First-principles data

Within HSEsol, the (010) surface of Be2CdSe3 (#43) (11.6 Å thick film) is found to have an electron affinity of 3.0 eV.
Within HSE06, the (11-20) surface of CsHSe (#160) (14.0 Å thick film) is found to have an electron affinity of 1.4 eV.
Within HSE12s, the (110) surface of Ag2BiSbSe4 (Imma) (8.6 Å film) is found to have an electron affinity of 4.0 eV.
The (11-20) surface of Mg2Zn3Se2Te3 (#160) (8.5 Å thick film) was studied in LDA, where its electron affinity equals 3.7 eV.